First-principles data

NaAg2TlCl6 (R3) was studied in r2SCAN+SOC (remark: doubtful), where its hole eff. mass (directional harmonic avg.) equals 2.202 m₀.